Crystal  Symmetry  Case  Theory  Theoretical band gap [eV]
triclinic Ag<sub>4</sub>ZnCdSi<sub>2</sub>S<sub>4</sub>Se<sub>4</sub>  P1  -  HSE12s  1.88
HfNb<sub>2</sub>Ge  -  (001)-oriented slab, about 8 Å thick (on the ordered crystal's own axes), with V for the outermost Nb  HSE12s  0.00